| compound | space group | system | functional | remark | result |
|---|---|---|---|---|---|
| Ba₆FGe₂N | P2₁/c, No. 14 | hole carriers | r²SCAN with spin–orbit coupling | The undoped crystal's own electrons and holes change the coefficient by 10 μV/K or more up to 10¹⁸ per cm³ at 600 K and up to 10¹⁹ at 900 K, and the second set's often at heavier doping and lower temperature too. Those values hang on the gap, and on giving electrons and holes the same relaxation time. r2SCAN usually makes a gap too narrow. HSE06 gives these bands a gap of 0.78 eV | S (900 K, doping 1e+18 cm⁻³) 27 uV/K; S (900 K, doping 1e+19 cm⁻³) 331 uV/K; S (900 K, doping 1e+20 cm⁻³) 345 uV/K; S (900 K, doping 1e+21 cm⁻³) 158 uV/K |
| KSe₂Sm | R3̄m, No. 166 | - | HSE | - | optical permittivity ε_opt 4.96; refr. index 2.23; Δn 0.297; reflectance in the transparent region below the gap 0.145; electronic dipole polarizability 16.1 Å³ per formula unit |